Ti(N(CH3)2)2Cl2 adsorbed on Al-terminated γ-TiAl(110) precovered with 3.7 CH3CH(CH2)CH3 per nm² (1.37 nm² cell) was studied in rev-vdW-DF2 (remark: the surface itself rearranges; may include a further rebuilding of the surface), where its net Bader charge on the adsorbate equals 0.00 e, its work function change on adsorption equals -0.07 eV and its highest harmonic wavenumber of the adsorbate equals 3035 cm-1. Within rev-vdW-DF2, the Al(CH$_{3}$)$_{3}$ adsorbate on the RhAl(110) slab with mixed Al–Rh termination and a pre-existing F adlayer of 11.9 atoms/nm² (surface cell area 1.01 nm²) (remark: the surface itself rearranges; the layer rearranges into a lower form than its reference; an adsorbed state may be short-lived; it may split as it lands; the layer has a lower arrangement that the search missed; may include a further rebuilding of the surface) is found to have a net Bader charge on the adsorbate of 1.06 e and a highest harmonic wavenumber of the adsorbate of 3021 cm-1. atomic H adsorbed on Ru(0001) precovered with 3.1 Me-amd per nm² (1.59 nm² cell, Me-amd: N,N'-dimethylacetamidinate) was studied in rev-vdW-DF2, where its net Bader charge on the adsorbate equals -0.28 e, its work function change on adsorption equals -0.01 eV and its highest harmonic wavenumber of the adsorbate equals 1114 cm-1. Within rev-vdW-DF2, AlH3(N(CH3)3) adsorbed on Al-terminated θ-CuAl2(001) precovered with 3.3 (Cp) per nm² (1.83 nm² cell) (remark: the surface itself rearranges; an adsorbed state may be short-lived; the search may have missed a lower arrangement of the layer) is found to have a net Bader charge on the adsorbate of -0.62 e, a work function change on adsorption of -0.18 eV and a highest harmonic wavenumber of the adsorbate of 3085 cm-1.